Calculated properties

## fluorinated (110) face of rutile-phase SnO$_{2}$ carrying 4.7 terminal and 4.7 bridging fluorine atoms per square nanometer, after exchange of 4.7 oxygen atoms per square nanometer for 2 F apiece, 1.29 nm^2 surface supercell
r²SCAN+rVV10 results
remark: a rebuilt layer, which a real surface needn't reach; from a provisional projection; sensitive to the slab's thickness
mean F-Sn ICOHP for added fluorine bonded to 1 Sn: -6.23 eV
average F–Sn ICOBI of added F atoms coordinated to 1 Sn: 0.63